| crystal | system | functional | remark | layer-resolved ECoN averaged over both slab faces, cation layer 1 from the surface | layer-resolved ECoN averaged over both slab faces, cation layer 2 from the surface | layer-resolved ECoN averaged over both slab faces, cation layer 3 from the surface | layer-resolved ECoN averaged over both slab faces, cation layer 4 from the surface |
|---|---|---|---|---|---|---|---|
| polar o-phase (Pca21) HfO2 (110) film with 8 layers of metal ions and vacuum on both sides | polar axis c, 1×2 cell, bare | r2SCAN+rVV10 | not checked against measurements | 5.3 | 6.7 | 6.9 | 6.8 |